Al(N(CH3)2)Cp adsorbed on Al/Rh-terminated RhAl(110) / rev-vdW-DF2 (remark: this method missed its lab check) / formation energy relative to Al(s), CH$_{4}$(g), NH$_{3}$(g) and H$_{2}$(g) 5.01 eV
N_O in amorphous In-Ga-Zn-O (In:Ga:Zn = 5:1:6), site: O, original coordination: 2 Zn (2.02, 2.03 Å) + 2 In (2.17, 2.19 Å), Fermi level: CBM, reference states: ½N$_{2}$ and ½O$_{2}$ / HSE (remark: a learned potential made the glass; not checked against measurements, and a related check on crystals missed; a single hole may be bound too weakly; one site in one model) / E^f (q = 0) 4.71 eV
O vacancy near the amorphous HfO$_{2}$/amorphous In$_{2}$O$_{3}$ interface, in a-In$_{2}$O$_{3}$ 6.5 Å from interface 2, at a site bound to 4 In, Fermi energy at the a-In$_{2}$O$_{3}$ valence-band edge, against the isolated O$_{2}$ molecule / HISS (remark: one site in one model; not converged with the cell's size; not checked against measurements) / defect formation energy E$_{f}$ for q = +1 1.13 eV / defect formation energy E$_{f}$ for q = 0 3.78 eV
interstitial F in amorphous In-Ga oxide (In:Ga = 2:1), at a site where it rests at charge -1 as a fluoride ion, with F bonded to Ga at 1.98 Å, In at 2.25 Å, Fermi level at the conduction band minimum, against ½F2 / DD-PBE0 (remark: a learned potential made the glass; not checked against measurements; one site in one model; includes a lasting rearrangement of the glass) / E^f (q = -1) -2.63 eV
SiH$_{3}$SiH$_{2}$SiH$_{2}$ adspecies on the Si termination of NbSi$_{2}$(10$\bar{1}$2) / r2SCAN+rVV10//rev-vdW-DF2 (remark: the same calculation in rev-vdW-DF2 missed its lab check; some starts fell apart, so it may be short-lived) / reaction energy of formation from gaseous SiH$_{4}$ and gaseous H$_{2}$ -1.75 eV
CH$_{2}$C(C)NCHC adsorbate on Ni(111) / optB88-vdW//rev-vdW-DF2 (remark: the same calculation in rev-vdW-DF2 missed its lab check) / formation energy referenced to gas-phase CH$_{4}$, NH$_{3}$ and H$_{2}$ 6.97 eV
CCHCHC(C)O adsorbate on Ir(211) / rev-vdW-DF2 (remark: this method missed its lab check) / formation energy referenced to gas-phase CH$_{4}$, H$_{2}$O and H$_{2}$ 5.04 eV
CH$_{2}$CHC adsorbate on Mo(110) / r2SCAN+rVV10//rev-vdW-DF2 (remark: the same calculation in rev-vdW-DF2 missed its lab check) / reaction energy of formation from gaseous CH$_{4}$ and gaseous H$_{2}$ 2.14 eV
CH$_{2}$C(O)CHC(CH)O adsorbate on Rh(111) / rev-vdW-DF2 (remark: this method missed its lab check) / formation energy referenced to gas-phase CH$_{4}$, H$_{2}$O and H$_{2}$ 5.54 eV
fluorine interstitial defect in amorphous In-Ga-Zn oxide of metal composition In:Ga:Zn = 2:1:2, fluoride when the charge is -1, F bridging Zn, Zn and In at 2.06, 2.09 and 2.37 Å respectively, Fermi level at the CB minimum, μ_F taken from ½F$_{2}$ / HISS (remark: a learned potential made the glass; not checked against measurements; one site in one model) / E^f (q = -1) -3.38 eV
atomic H adsorbed on Al-terminated θ-CuAl2(001) precovered with 21.9 Cu per nm², lateral cell area: 1.46 nm² / r2SCAN+rVV10//rev-vdW-DF2 (remark: the same calculation in rev-vdW-DF2 missed its lab check on clean surfaces; the surface itself rearranges; the layer rearranges into a lower form than its reference; an adsorbed state may be short-lived; the layer is metastable) / formation energy referenced to gas-phase H$_{2}$ -0.24 eV / change in adsorption energy relative to the clean surface (positive = weaker binding) -0.17 eV
a Si vacancy near the interface of SiO2 on Si0.75Ge0.25(001) strained to Si, 3.3 Å into the Si0.75Ge0.25 from interface 2, at a site bonded to 1 Ge + 3 Si, Fermi level at the VBM of Si0.75Ge0.25, against Si / HISS (remark: one site in one model; the defect moves or rebonds away from this site; not checked against measurements) / defect formation energy E$_{f}$ for q = -1 3.68 eV
substitutional chlorine impurity (Cl_O) in amorphous InGaZnO$_{4}$, oxygen position formerly bound to gallium (1.92 Å) and zinc (1.94, 1.99, 2.06 Å), electron chemical potential at the CBM, atomic references ½Cl$_{2}$ and ½O$_{2}$ / HISS (remark: a learned potential made the glass; not checked against measurements; one site in one model) / E^f (q = +1) 1.99 eV / E^f (q = -1) 3.81 eV
substitutional nitrogen impurity (N_O) in an amorphous oxide of In and Zn in the atomic ratio 1:2, site: O, original coordination: 2 Zn (1.96, 2.03 Å) + 2 In (2.06, 2.46 Å), Fermi level: CBM, reference states: ½N$_{2}$ and ½O$_{2}$ / HISS (remark: a learned potential made the glass; not checked against measurements, and a related check on crystals missed; one site in one model) / E^f (q = +1) 5.56 eV / E^f (q = -1) 3.72 eV
SiHN(CH3)2 adsorbed on Si/Ti-terminated C54-TiSi2(131) (axes a < b < c) / optB88-vdW//rev-vdW-DF2 (remark: the same calculation in rev-vdW-DF2 missed its lab check) / formation energy w.r.t. CH$_{4}$(g) + NH$_{3}$(g) + SiH$_{4}$(g) + H$_{2}$(g) -0.37 eV
O vacancy near the interface of amorphous SiO$_{2}$ on single-layer MoS$_{2}$, a-SiO$_{2}$, distance to interface 1: 1.8 Å, site coordination: 2 Si, E$_{F}$ = E$_{VBM}$(ML MoS$_{2}$), reference: O$_{2}$ molecule / HISS (remark: one site in one model; includes a wider rearrangement of the stack; not converged with the cell's size; not checked against measurements) / defect formation energy E$_{f}$ for q = +2 5.24 eV